Calculations on the reaction Ru(PhEt)(chd)* → Ru(cyclo[CH2CHCHCHCHCH])(PhEt)* + H* on Ru(10-15) (PhEt: ethylbenzene, chd: 1,3-cyclohexadiene) with optB88-vdW//rev-vdW-DF2 (remark: the same calculation in rev-vdW-DF2 missed its lab check; a bond is so stretched that an adsorbate may be little more than its pieces) yield an activation barrier from the adsorbed reactant of 0.32 eV.

Calculations on MoO$_2$Br$_2$* dissociation to MoO$_2$Br* + Br* on H/Mo(110) with 5.3 H atoms/nm² (1.12 nm² cell) with optB88-vdW//rev-vdW-DF2 (remark: the same calculation in rev-vdW-DF2 missed its lab check on clean surfaces' barriers; it may split as it lands) yield an activation barrier from the adsorbed reactant of 0.40 eV.

Calculations on the surface reaction CCHCHC(C)O_ads → CCHCHCC_ads + O_ads on single-crystal Rh(211) with r2SCAN+rVV10//rev-vdW-DF2 (remark: the same calculation in rev-vdW-DF2 missed its lab check; the slab's lower magnetic state isn't used) yield an activation barrier from the adsorbed reactant of 1.63 eV.